A palladium dopant on a gold site (Pd(Au)) (5-fold site) in Au3 Bi1 Ga4 Sr2 (C222) (site fraction 1/9) was studied in r2SCAN+SOC, where its average DOS within approximately ±0.4 eV of the Fermi level equals 0.372 states/eV per atom.
Within DFT-PBEsol, a neutral O vacancy (site 2 of 4) in CaNbSi2O7 (C2) (33-atom cell) is found to have an average DOS within approximately ±0.4 eV of the Fermi level of 0.463 states/eV per atom.
C3 S1 Ti4 (P63/mmc) was studied in WC, where its average DOS within approximately ±0.4 eV of the Fermi level equals 0.278 states/eV per atom.
N4 Sc2 Zr3 (P-3m1) was studied in hybrid DFT (HSE06), where its average DOS within approximately ±0.4 eV of the Fermi level equals 0.247 states/eV per atom.
Sc substituting for Ge in MnGaGe (P4/nmm) (1 in 8) was studied in DFT-PBEsol, where its average DOS within approximately ±0.4 eV of the Fermi level equals 0.579 states/eV per atom, its spin polarisation in the vicinity of the Fermi level equals -39.90 %, its net μ_spin per cell equals 13.25 μ_B and its max. atomic spin moment ms equals 1.837 μ_B.
A neutral iron vacancy (V(Fe)) in Co1 Fe2 (I4/mmm) (periodic cell with 27 atoms) was studied in DFT (r2SCAN), where its average DOS within approximately ±0.4 eV of the Fermi level equals 0.432 states/eV per atom, its spin polarisation in the vicinity of the Fermi level equals -40.83 % and its max. atomic spin moment ms equals 3.004 μ_B.
A neutral boron vacancy (V(B)) in B1 Ir2 Ni1 Sc1 (P4/mmm) (periodic cell with 30 atoms) was studied in r2SCAN+rVV10, where its average DOS within approximately ±0.4 eV of the Fermi level equals 0.515 states/eV per atom.
Within hybrid DFT (HSE06), Ni substituting for Au in Ba2Au (I41/amd) (1 in 8) is found to have an average DOS within approximately ±0.4 eV of the Fermi level of 0.695 states/eV per atom.